luzonite-type Ga3AlAs4, interstitial Pt (Pt_i), ordered alloy by DD-RSH-CAM => nearest-neighbor Pt-As distance (charge state +1) 2.47 Å, nearest-neighbor Pt-Ga distance (charge state 0) 2.47 Å